First-principles data

e + In(O)H → O + InH+ + 2e (dissociative ionization, gas phase)
functional: CCSD(T)//ωB97X-D3(BJ)
remark: not checked against measurements
thermochemical threshold at 0 K: 11.45 eV

the gas-phase dissociative electron attachment e⁻ + MgClBr → MgBr + Cl⁻
functional: r2SCAN-D4//ωB97X-D3(BJ)
remark: not checked against measurements
thermochemical threshold at 0 K: 1.09 eV

amorphous mixed oxide of indium, gallium and zinc in the atomic proportions 2:3:1, metal with a share of the trapped electrons at an O vacancy (charge 0)
functional: HSE06 ΔSCF on r2SCAN geometries
remark: not checked against measurements; a learned potential made the glass; some sites may ionize in a larger cell
average In 3d binding energy shift for 5 sites occupied by In, with respect to the In average in the defect-free film: -0.71 eV
minimum In 3d core-level shift (CLS) across 5 In sites, referenced to the mean In binding energy in the defect-free film: -1.38 eV
In 3d BE shift vs. the defect-free film's In mean (highest of 5 sites occupied by In): -0.19 eV
1σ spread of the In 3d core-level binding-energy shift over 5 sites where that atom is In: 0.49 eV

dried non-crystalline SiO2 with strained, surface-exposed Si and an areal density of 1.4 free OH per nm², band of the bend of OH bonded to Si (mixed with the Si-O stretch of OH bonded to Si; one mode per cell) at the reacting site before the step O-H* + SiMe3(NMe2) → O-SiMe3* + HNMe2, in-plane cell area of 1.5 nm²
functional: r2SCAN+rVV10
remark: not checked against measurements; one small patch, and a learned potential made the glass
infrared intensity per cell for polarization perpendicular to the surface: 54 km/mol